Calculated properties

Calculations on free carriers (electrons) in tetragonal Cd2SnGeAs4 [#82] with HSE06 + SOC yield a thermoelectric power (TEP) at 900 K with doping of 1e+18 per cubic centimetre of -198 uV/K and a thermoelectric power (TEP) at 900 K with doping of 1e+19 per cubic centimetre of -104 uV/K.